We ran GGA-PBEsol on Ag2CdSe3SiTe (#8) and found that its shear modulus (Hill average) is 15.06 GPa, its Young's modulus (Hill average) is 41.19 GPa, its Poisson's ratio (Hill average) is 0.367, its longitudinal speed of sound in a polycrystal is 3.550 km/s and its transverse speed of sound in a polycrystal is 1.625 km/s.
We ran r²SCAN on the Sr-Cu compound Sr2Cu (#140) and found that its volume is 35.5 Å³ per atom.
We ran GGA-PBEsol on the W-Hg compound W8Hg (#139) (under uniaxial strain of +3.6% in the [001] direction) and found that its lowest optical phonon at the zone centre (negative if imaginary) is 68.48 cm⁻¹.
When ZrCoNiSi2 (zirconium cobalt nickel silicide) (#119) is calculated with GGA-PBEsol, the transverse speed of sound in a polycrystal is 3.707 km/s and the elastic Debye temperature is 519.3 K.
We ran GGA-PBEsol on BN2Na2Rb (#139) (remark: without LO-TO splitting) and found that its top optical phonon is 1649 cm⁻¹.
When Li3SSe3Ta (#8) is calculated with HSE, the lowest optical phonon at the zone centre (negative if imaginary) is 62.51 cm⁻¹.
When GeS2 (phase not stated) is measured, the band gap is 3.4 eV. We ran DSH on GeS2 (germanium(IV) sulfide) (#33) and found that its theoretical band gap is 4.11 eV.
When BaSr3ZnAu (Pmm2) is calculated with AM05, the theoretical band gap is 0.00 eV.